Simulation summary

According to PET-OMAD-S (machine-learned potential), the (110) face of La-Ta-Ru compound LaTa2Ru3 (P4/mmm, tetragonal) (8.9 Å film) has a surface energy of 1.94 J/m².

According to PET-OMat-S (machine-learned potential), the (110) face of Au-Ag-Ga compound Au8Ag3Ga2 (Cmmm, orthorhombic) (20.9 Å film) has a surface energy of 0.67 J/m².

According to HSE06, the (100) face of Pt-Cu-Al compound PtCu2Al (I-4m2, tetragonal) (7.5 Å film) (remark: doubtful: it includes the strain energy of another functional's geometry) has a surface energy of 1.62 J/m².

At the PBEsol level, the (10-10) face of Mg-Cu compound MgCu5 (R32, rhombohedral) (7.8 Å film) shows a surface energy of 1.59 J/m².

According to PBEsol, the (0001) face of strontium iridium nitride (Sr3IrN3) (P6_3/m, hexagonal) (5.2 Å film) has a surface energy of 0.66 J/m².

At the PET-OMat-S (machine-learned potential) level, the (010) surface of Sc3FeC4 (Immm) (4.3 Å film) shows a surface energy of 1.99 J/m².

At the r²SCAN+rVV10 level, the (010) face of titanium ruthenium cobalt silicide (Ti2RuCoSi2) (Pmn2_1, orthorhombic) (12.2 Å film) shows a surface energy of 3.02 J/m².

According to r2SCAN, the (10-11) face of Ru-Co compound RuCo6 (R-3, rhombohedral) (12.4 Å film) has a surface energy of 2.68 J/m².